First-principles data

rhombohedral ordered Mg0.5Zn0.5Se in R3m
functional: SOGGA11-X
calculated energy band gap: 4.6 eV

In4GaAl3As8 in P-4m2
functional: BLYP
calculated energy band gap: 0.0 eV